Computed values

orthorhombic Ti$_{3}$Pt$_{2}$Si$_{3}$ (space group Cmcm), Ta incorporated on the Ti sublattice (15-fold site), 1 in 18 | PBEsol | density of states within about 0.4 eV of the Fermi level: 0.567 states/eV per atom